Calculated properties

tetragonal ordered MgTe₀.₂₅Se₀.₇₅ (P4/nmm); HSE; theoretical bandgap energy 1.80 eV
Zr3Ti3Mo4Te3Se7S10 (P1), (001) surface; r2SCAN+rVV10; surface formation energy 0.15 J/m²
hexagonal CsTa₈Si₈N₂₀ (P6̄m2); r2SCAN+rVV10; mean specific surface energy of the Wulff polyhedron 0.78 J/m²; area fraction of the dominant facet family in the Wulff shape 78 %; particle flatness (Wulff model) 6.53; elongation of the crystal's equilibrium form 1; sphericity of the Wulff shape 0.54; formation energy of a 5 nm nanoparticle -1.186 eV atom⁻¹
monoclinic AgNiO₂ (C2/m); r²SCAN (remark: the magnetic order is undecided); net magnetization 0.09 μ_B/atom
monoclinic CsCuHfS₃ (P2₁/m); r²SCAN; modulus of rigidity (G) 24 GPa; tensile modulus 60 GPa
Zr10C5As6 (R-3m), (0001) surface; r²SCAN; workfunction 4.75 eV
TlMg7RhSn15O40 (P1), (010) surface; r²SCAN (remark: may be polar); surface formation energy 0.98 J/m²
monoclinic MgBAsO₅ (P2₁/c); r²SCAN; ΔEf -2.13 eV atom⁻¹
MgSi20As24 (C2/m); r2SCAN+rVV10; mass density 3.91 g cm⁻³; energy above the lowest-energy combination of other phases 32 meV/atom; energy of cohesion 3.92 eV atom⁻¹
triclinic Sc₅AsS₆ (P1); r2SCANh; V/N 21.3 Å³/atom
rhombohedral Cs₂InRhTe₂Se₂ (R3̄m); r²SCAN; theoretical bandgap energy 0.79 eV
(202̄3)-oriented hexagonal K₂Hg surface (P6₃/mmc); r2SCAN+rVV10; surface formation energy 0.09 J/m²
Pt8Zn (I4/mmm); r²SCAN; net magnetization 0.00 μ_B/atom
tetragonal Li₂MnTiO₄ (P4₁22); r2SCANh; net magnetization 0.00 μ_B/atom
trigonal MoZn₂Al₅ (P3); r²SCAN; theoretical bandgap energy 0.00 eV
cubic TiCoGe (F4̄3m); r²SCAN; ΔEf -0.46 eV atom⁻¹
rhombohedral ScHf₂N₂S₂ (R3̄m); r²SCAN; V/N 15.4 Å³/atom
rhombohedral Sc₃Hf₄N₈ (R3̄m); r²SCAN; bulk modulus B0 214 GPa
triclinic ordered Cd₀.₀₅Zn₀.₉₅SnN₂ (P1); HSE; theoretical bandgap energy 1.38 eV
monoclinic BaGa₄O₇ (C2/c); r²SCAN; ΔEf -2.29 eV atom⁻¹
tetragonal Ca₃GeO₅ (P4/ncc); r2SCAN+rVV10; ΔEf -2.91 eV atom⁻¹
tetragonal K₂LaSb₃O₁₀ (I4₁/amd); r²SCAN; V/N 13.8 Å³/atom
La2CuO4 (Cmce), (001) surface; r2SCAN+U+rVV10; IP 4.92 eV
monoclinic BiScSn₆O₁₆ (C2/m); r²SCAN; net magnetization 0.00 μ_B/atom